Simulation summary

We ran r²SCAN on SrCa2Ag2Al7 (R-3m) and found that its R at λ = 450 nm is 58 %, its R at λ = 550 nm is 60 %, its R at λ = 633 nm is 61 % and its R at λ = 650 nm is 62 %.

When AgPbAsS3 (P21/c) is calculated with r2SCAN shifted to the HSE06 gap, the n(0) is 2.88, the high-frequency dielectric constant is 8.31, the refractive index n (λ = 589 nm) is 3.30, the long-wavelength birefringence is 0.163, the birefringence value (Δn) at λ = 589 nm is 0.247 and the energy at which direct absorption first reaches 1 per micrometre is 2.30 eV.

When Ba2InF7 (P21/c) is calculated with r²SCAN, the Ba 5p PDOS per atom integrated over occupied states is 5.9, the occupied Ba 5p band center relative to the valence band maximum is -8.15 eV, the In 5s PDOS per atom integrated over occupied states is 0.4, the occupied In 5s band center relative to the valence band maximum is -3.73 eV, the In 5p PDOS per atom integrated over occupied states is 0.5 and the occupied In 5p band center relative to the valence band maximum is -2.28 eV.

When ZrI4 (C2/c) is calculated with r2SCAN+rVV10, the energy spacing of the two uppermost valence bands is 0.00 eV.

When Sr8Si11 (Imm2) is calculated with r²SCAN, the ΔEf is -0.46 eV per atom.

When NiPdSi (P-62m) is calculated with r²SCAN, the wavelength of the reflectance dip is 550 nm and the R at the reflectance dip is 47 %.

When KLi2MoF6 (C2) is calculated with r2SCAN+U shifted to the HSE06 gap, the refractive index for 589 nm light polarised parallel to the b-axis is 1.44, the RI at 589 nm (18° from the c axis) is 1.45 and the real part of the refractive index at 589 nm with the electric field 21° off the a axis is 1.46.

When Mg2Au4Ga (C2/m) is calculated with r²SCAN, the Im ε_inter at ħω = 3 eV is 7.5 and the Im ε_inter at ħω = 5 eV is 3.2.

When SrNiSb (C2/m) is calculated with r2SCAN+rVV10, the resistivity–mean free path product along the worst axis is 55.7 ×10⁻¹⁶ Ω m².

When Ca3RhIn2 (C2/c) is calculated with r²SCAN, the average partial charge on calcium by Bader partitioning is 1.28 e, the average partial charge on rhodium by Bader partitioning is -1.52 e and the average partial charge on indium by Bader partitioning is -1.15 e.

When Zr10MoBi5 (I422) is calculated with r²SCAN, the Vzz at the Mo nucleus is 7.39 ×10²¹ V/m², the ηQ(Mo) is 0.00, the magnitude of the Mo quadrupole coupling constant is 3.93 MHz and the frequency of the uppermost Mo NQR line is 1.18 MHz.

We ran r2SCAN shifted to the HSE06 gap on Bi2CdZrO6 (R3) and found that its energy at which direct absorption first reaches 1 per micrometre is 4.33 eV, its theoretical absorption onset relative to the band gap is 0.19 eV, its energy at which direct absorption first reaches 10 per micrometre is 4.35 eV, its α at 589 nm (direct transitions only) is 0.00 per μm and its limiting efficiency of a 0.5-micrometre-thick solar cell based on the direct absorption spectrum is 0.0 %.